Calculated properties

Formula & Space group & System & Functional & Remark & Electron work function [eV] & experimental value \\
\hline
Ag2 Ca1 Ga1 & R-3m & (10-10) face, 5.2 Å film & hybrid DFT (HSE06) & - & 3.2 & - \\
N1 Nb1 & I41md & (110) face, 4.1 Å film & DFT-LDA & - & 3.2 & N1 Nb1 (phase not stated): work function 3.92 eV \\
PtBiS & P213 & (001) surface, 12.6 Å film & MS-B86bl & - & 4.4 & - \\
GeSi3C3Sn & Amm2 & (010) surface, 6.9 Å film & optPBE-vdW & - & 4.9 & - \\
Ga1 Pd2 Sr2 & Immm & (100) face, 4.3 Å film & DFT (PBEsol) & - & 2.6 & - \\
Al1 Fe2 Pd8 & C2/m & (100) face, 6.6 Å film & GAM & - & 4.2 & - \\
Co5 Nb1 Sc4 & P4/mmm & (110) face, 8.7 Å film & HISS & doubtful & 4.0 & - \\
Ca1 Pd2 Sc2 & P4/mbm & (100) face, 11.7 Å film & hybrid DFT (HSE06) & - & 3.6 & - \\